Cu2CdHfSe4 (Aem2) / r2SCAN (remark: doubtful) / conduction-band effective mass 0.91 m0
Hf4Rh4Sb3As (P-43m), constrained to the Ti4Rh4Sb3As lattice / PBEsol (remark: doubtful: two programs disagree under PBEsol) / conduction-band effective mass 0.35 m0
SeF6 (Im-3m), P = 6 GPa / HSE06+D3 / conduction-band effective mass 0.72 m0
Cd2Zn4SeTe5 (P3m1) / PBEsol (remark: doubtful: the gap is so narrow that the bands may be inverted) / conduction-band effective mass 0.06 m0